DFT results

gas-phase ligand-exchange TS for TiHBr₃ + SiH₄ → TiH₂Br₂ + SiH₃Br, on the singlet potential energy surface by ωB97X-D3(BJ) => length of the breaking Ti–Br bond 2.50 angstrom, Ti–Br Mayer BO (bond being broken) 0.69, length of the breaking Si–H bond 1.70 angstrom, Si–H Mayer BO (bond being broken) 0.39, Ti-H distance (forming bond) 1.72 angstrom, MBO of the forming Ti–H bond 0.54